Task: estimate the PBEsol result for Zr_Cd in orthorhombic Cd2SnO4 (1 in 8).
Answer: substitution energy -4.17 eV

Q: What does HSE06 give for Al substituting for Ge in hexagonal MnCoGe (P63/mmc) (1 in 12) (remark: doubtful: it includes the strain energy of another functional's geometry)?
A: The substitution energy is -0.07 eV.

Q: What does LDA give for the (110) surface of NpSe (Fm-3m) (6.0 Å film)?
A: The density of states within about 0.2 eV of the Fermi level is 4.653 states/eV per atom, the spin polarisation near the Fermi level is 90.33 % and the largest spin moment on one atom is 3.760 μB.

Q: What does PBEsol give for Fe_Cu in cubic KCuF3 (1 in 7)?
A: The largest spin moment on one atom is 3.858 μB.

Task: estimate the r²SCAN+rVV10 result for Sb_As (site 3 of 3) in Sr2PdNi3As4 (#115) (12.5% Sb).
Answer: density of states within about 0.4 eV of the Fermi level 0.559 states/eV per atom

Q: What does PBEsol give for the (0 1 0) facet of monoclinic WP2 (4.7 Å film)?
A: The density of states within about 0.2 eV of the Fermi level is 0.584 states/eV per atom.

Q: What does PBEsol+DMFT give for LaCuCoP2 (I-4m2)?
A: The largest lasting moment of a d shell in the paramagnet is 0.237 μB, the largest instantaneous moment of a d shell is 1.389 μB and the mass enhancement of the quasiparticles is 1.239.

Task: estimate the PBEsol result for the (11-20) facet of NaRhS2 (#164) (5.4 Å film).
Answer: calculated band gap 0.00 eV

Q: What does PBEsol give for the (010) surface of YScIn2N4 (P21/m) (8.3 Å film)?
A: The surface energy is 2.12 J/m².

Q: What does MACE-MPA-0 (machine-learned potential) give for TiMnIrZn (F-43m)?
A: The volume is 14.2 Å³ per atom.

Task: estimate the PBEsol result for BaGe7As12 (#148).
Answer: formation energy -0.14 eV per atom

Task: estimate the r²SCAN+SOC result for SrCa3Zn (Cm).
Answer: density of states within about 0.4 eV of the Fermi level 1.036 states/eV per atom